Simulation summary

- BiSb3Se6, atomically thin sheet, biaxially strained in plane by +0.75%: HSE06@PBE ionization energy 5.76 eV